Simulation summary

When the (110) facet of zinc blende InSb (6.9-Å-thick slab) is calculated with GGA-PBEsol, the surface energy σ is 0.47 J/m^2.
We ran GGA-PBE on the (11-20) facet of RuNiAl6 (#187) (6.3-Å-thick slab) (remark: doubtful: it includes the strain energy of another functional's geometry) and found that its surface energy σ is 1.21 J/m^2.